Calculated properties

[r2SCAN+rVV10] methyl-terminated OSG (SiCOH) with Me/Si ≈ 0.33 (Si30C10O55H30 cell), reaction Si-CH3 + NH3 → Si-NH2 + CH4 of one molecule with one Si-CH3 bond, at the bond giving the lowest saddle point located (remark: barely checked against measurements; the glass is a bond-switching model; probably about 0.2 eV too low, to judge by coupled cluster on molecules): activation energy relative to the molecule's lowest-energy state next to the bond = 1.90 eV
[DD-r2SCAN] gallium(III) arsenide (GaAs), nickel substituting for gallium, net spin moment: 2 μB for charge -1, 1 μB for charge -2 (remark: such values missed their lab check): emission FWHM at 0 K for hole capture in charge state -2 = 0.12 eV
[HSE06] H_i near the m-HfO2(001)/a-SiO2 interface, inside the monoclinic HfO2 layer, 2.3 Å away from interface 2, 1-fold coordinated by O at charge +1 and 2-fold by Hf at charge -1 (remark: one site in one model; shallow levels aren't counted; its depth differs with its charge): stable charge state with the Fermi level at the VBM of monoclinic HfO2 = 1 e, stable charge with the Fermi level at the CBM of monoclinic HfO2 = -1 e
[r2SCAN-D4//PBE0-D3(BJ)] gas-phase reaction SiBr2(CH3)2 → SiBr(CH2)(CH3) + HBr (remark: the same calculation in ωB97M-V missed its lab check on main-group barriers; the saddle lies below the separated products): ΔH‡ at 298 K for one step = 290.6 kJ mol⁻¹